A film, in (110) orientation, of CuZnO2 (about 8 Å thick ({110} on the underlying tetragonal axes), with Mg for the outermost Cu) was studied in DFT (PBEsol), where its largest atomic spin magnetic moment equals 0.551 μ_B. Within rVV10, the (001) surface plane of yttrium orthoniobate (YNbO4) in P2/c, #13 (10.5 Å film) is found to have a CBM depth below vacuum of 3.73 eV. InNbO4 in P2/c was studied in HSE03, where its calculated min. direct gap equals 4.529 eV. Within HSE06@PBE, the (100) surface plane of magnesium orthostannate (Mg2SnO4) in Pbam, #55 (7.8 Å film) is found to have a calculated E_gap of 3.38 eV. Within DFT (PBE), a neutral N vacancy (V_N) in wurtzite indium mononitride in P6_3mc, #186 (36-atom cell, N-rich) is found to have a ΔE_f of 1.28 eV. Within DFT (PBEsol), N incorporated on the O sublattice (N_O) (site 2 of 6) in Ga4SnSiO10 in Amm2, #38 (10% N) is found to have an a-axis lattice constant of 9.969 Å, a b lattice parameter of 3.609 Å, a c-axis length of 9.918 Å, an average of the 3 shortest interatomic distances from the doping site of 1.940 Å and a relative change in volume per atom of 1.466 %. Within DFT (PBE), Zn3CdS2Se2 in Pm is found to have a formation enthalpy of -0.68 eV/atom. C incorporated on the N sublattice (C_N) (site 5 of 8) in ordered Ga0.5Al0.5N in P3m1, #156 (12.5% C) was studied in DFT (r2SCAN), where its a-axis lattice constant equals 3.142 Å, its c-axis length equals 20.67 Å, its average of the 4 shortest interatomic distances from the doping site equals 2.003 Å and its relative change in volume per atom equals 1.258 %. RhCo(11-20) surface in P-6m2, #187 (4.0 Å film) was studied in revPBE (remark: doubtful: it includes the strain energy of another functional's geometry), where its surface formation energy equals 2.34 J/m^2. α-gallium sesquioxide(0001) surface (6.7 Å film) was studied in DFT (PBEsol), where its surface formation energy equals 1.02 J/m^2. A film, in (101) orientation, of zirconium(IV) oxide (ZrO2) (about 15 Å thick, with S for the outermost O) was studied in r2SCAN+D3(BJ), where its VBM depth below vacuum equals 7.42 eV. Within MACE-MPA-0 (machine-learned potential), a neutral S vacancy (V_S) (site 2 of 3) in a sheet of ZrSSe (24-atom cell, from the pure elements) is found to have a ΔE_f of 2.28 eV. Within HSE06@PBE, a (001) film of HfO2 (about 8 Å thick, with W for the outermost Hf) is found to have a VBM depth below vacuum of 4.33 eV. Within DFT (PBE), XA-type Cr2CoAl(110) surface (6.1 Å film) (remark: doubtful) is found to have a vacuum work function of 4.69 eV. A film, in (110) orientation, of ruthenium monoaluminide (RuAl) (about 11 Å thick, with Ti for the outermost Al) was studied in DFT (PBE), where its average distance from each atom to its closest neighbor equals 2.580 Å, its geometric thickness (center to center of the outermost atoms) equals 8.485 Å and its nearest-neighbor distance between a substituted site and the rest of the film equals 2.564 Å. ordered Sn0.5Si0.5O2(001) surface in P-42_1m, #113 (11.9 Å film) was studied in DFT (PBE), where its average distance from each atom to its closest neighbor equals 1.865 Å, its extent of the slab's atomic coordinates along the surface normal equals 10.40 Å and its min. internuclear distance equals 1.778 Å. Within DFT (LDA), the (001) surface plane of tin difluoride (SnF2) in P4_12_12, #92 (10.6 Å film) is found to have a calculated min. direct gap of 3.118 eV. fcc palladium(111) surface (4.6 Å film) was studied in revPBE, where its density of electronic states g(E) within roughly 0.2 eV on either side of the Fermi level equals 2.418 states/eV per atom. KLiNb2O6 in R3, #146 was studied in DFT (PBEsol) (remark: doubtful), where its harmonic average of the effective mass of holes over crystal directions equals 2.426 m_0. Within DFT (PBEsol), Cs incorporated on the Rb sublattice (Cs_Rb) in vacancy-ordered double perovskite rubidium hexabromostannate(IV) (1 in 8) is found to have an energy of substitution of -0.23 eV. Sn3SiC4 in P-43m was studied in DFT (PBEsol), where its formation enthalpy equals 0.56 eV/atom. ordered Sn0.2Si0.8C in P3m1, #156 was studied in DFT (PBEsol), where its calculated widest DOS gap near the Fermi level E_F equals 0.898 eV and its calculated electronic gap between occupied and empty levels equals 0.898 eV. Within HSE06@PBE, ordered InTe0.5Se0.5 in Cm, #8 is found to have a calculated E_gap of 0.83 eV. ordered Si0.5Ge0.5 in P1, #1 was studied in DFT (PBEsol), where its a-axis lattice constant equals 3.938 Å, its b lattice parameter equals 6.801 Å and its c-axis length equals 6.803 Å. Cd substituting for Al in CuZn2AlSe4 in I-42m (1 in 4) was studied in MACE-MPA-0 (machine-learned potential), where its energy of substitution equals 1.02 eV. Within DFT (PBEsol), the (11-20) surface of In3As2Sb in P3m1 (6.6 Å film) is found to have an average distance from each atom to its closest neighbor of 2.665 Å, an extent of the slab's atomic coordinates along the surface normal of 5.238 Å and a min. internuclear distance of 2.617 Å. Within DFT (PBEsol), the (11-20) surface of Pb3Cd2S3Te2 in R3m (4.2 Å film) is found to have a CBM depth below vacuum of 3.25 eV. Bi2SbAsSeTe5 in Pm was studied in PBE+D3(BJ) (remark: doubtful: the gap is so narrow that the bands may be crossed or inverted), where its calculated E_gap equals 0.09 eV. Within PET-MAD-S 1.6 (machine-learned potential), ordered Mg0.8Cd0.2Se in R3m, #160 (remark: without LO-TO splitting) is found to have a top zone-centre optical mode of 331 cm⁻¹. orthorhombic perovskite strontium zirconium trioxide in Pnma, #62 was studied in SevenNet-l3i5 (machine-learned potential), where its formation enthalpy equals -3.25 eV/atom. Measurements on it find a formation enthalpy of -1767.3 kJ/mol (298 K). Within DFT (PBEsol), corundum-type lutetium sesquisulfide(0001) surface (12.0 Å film) is found to have a CBM depth below vacuum of 4.98 eV. zinc-blende tantalum(IV) carbide(110) surface (15.3 Å film) was studied in DFT (PBE), where its calculated E_gap equals 0.00 eV.